DFT results

MoN (molybdenum nitride) (space group Pnma), C interstitial defect (C$_{i}$), C takes a site of N and pushes that atom out, under 1 bar each of CH4 and H2, if no compound forms | RPBE on rescaled r2SCAN geometries (remark: not checked against measurements; the defect's cell may have distorted, which slightly raises its energy) | log10 of the carbon solubility (atoms per host atom) at 100 °C: -50.5 | log10 of the carbon solubility (atoms per host atom) at 400 °C: -25.6 | log10 of the carbon solubility (atoms per host atom) at 800 °C: -13.8
ZrB$_{2}$ (zirconium boride) (space group P6/mmm), C interstitial defect (C$_{i}$), under 1 bar each of CH4 and H2, if no compound forms | RPBE on rescaled r2SCAN geometries (remark: not checked against measurements) | log10 of the carbon solubility (atoms per host atom) at 100 °C: -68.5 | log10 of the carbon solubility (atoms per host atom) at 400 °C: -35.7 | log10 of the carbon solubility (atoms per host atom) at 800 °C: -20.3
Au (space group Fm-3m), interstitial C, under 1 bar each of CH4 and H2, if no compound forms | DFT-r2SCAN (remark: this method missed its lab check on heats of solution) | log10 of the carbon solubility (atoms per host atom) at 100 °C: -65.2 | log10 of the carbon solubility (atoms per host atom) at 400 °C: -33.7 | log10 of the carbon solubility (atoms per host atom) at 800 °C: -18.8
Ta$_{5}$N$_{6}$ (tantalum nitride) (space group P6$_{3}$/mcm), C interstitial defect (C$_{i}$), C takes a site of N and pushes that atom out, under 1 bar each of CH4 and H2, if no compound forms | PBEsol on rescaled r2SCAN geometries (remark: not checked against measurements; the real crystal is probably full of vacancies, unlike this ideal one) | log10 of the carbon solubility (atoms per host atom) at 100 °C: -60.8 | log10 of the carbon solubility (atoms per host atom) at 400 °C: -31.6 | log10 of the carbon solubility (atoms per host atom) at 800 °C: -17.8
HfB$_{2}$ (hafnium boride) (space group P6/mmm), C interstitial defect (C$_{i}$), under 1 bar each of CH4 and H2, if no compound forms | PBEsol on rescaled r2SCAN geometries (remark: not checked against measurements) | log10 of the carbon solubility (atoms per host atom) at 100 °C: -79.2 | log10 of the carbon solubility (atoms per host atom) at 400 °C: -41.6 | log10 of the carbon solubility (atoms per host atom) at 800 °C: -24.0
V$_{2}$N (vanadium nitride) (space group P-31m), C interstitial defect (C$_{i}$), under 1 bar each of CH4 and H2, if no compound forms | RPBE on rescaled r2SCAN geometries (remark: not checked against measurements; the lowest interstitial has a host atom off its site, which may take a high barrier to reach; in the undisturbed crystal it would dissolve less, bind to vacancies more strongly and perhaps move faster; beyond the dilute limit, so only a formal value) | log10 of the carbon solubility (atoms per host atom) at 800 °C: 0.4